We ran HSE06 on LaAgSb (P63/mmc, #194) and found that its calculated electronic band gap is 0.00 eV.
When ordered InP0.5As0.5 (P3m1, #156) ((0001) plane strained biaxially by +1.2%) is calculated with r2SCAN, the calculated electronic band gap is 0.46 eV.
When Mg3ZnSeTe3 (Cm) (-0.75% biaxial strain in the (100) plane) is calculated with HSE06, the calculated electronic band gap is 2.52 eV.
We ran sX-LDA on TaZr3 (Pmm2, #25) and found that its calculated electronic band gap is 0.00 eV.
When Ti2Ru4NiAl3 (P4mm, #99) is calculated with PBEsol, the calculated electronic band gap is 0.00 eV.
We ran LDA on TaZnAg (P4/nmm, #129) and found that its calculated electronic band gap is 0.00 eV.
When unstrained CdGeP2 (I-42d) is measured, the band gap is 1.8 eV. When chalcopyrite CdGeP2 (I-42d) (+1% biaxial strain in the (001) plane, other dimensions held) is calculated with HSE06, the calculated electronic band gap is 1.52 eV.
When RuCu3Ni2 (P3m1, #156) is calculated with HSE06, the calculated electronic band gap is 0.00 eV.
We ran optB86b-vdW on Ce2Fe3CoP4 (C222, #21) and found that its calculated electronic band gap is 0.00 eV.
When Hg4Sn3PbS4 (P3m1, #156) is calculated with r2SCAN (remark: doubtful: it relaxed to a cell whose proportions differ from the given one's by over 8%), the calculated electronic band gap is 0.44 eV.
When WAl5 (R32, #155) (uniaxial strain ∥ [1-100]: +1.2%) is calculated with HSE06, the calculated electronic band gap is 0.00 eV.
When ordered Ga0.2Al0.8P0.4As0.6 (I-4m2, #119) is calculated with AM05, the calculated electronic band gap is 1.44 eV.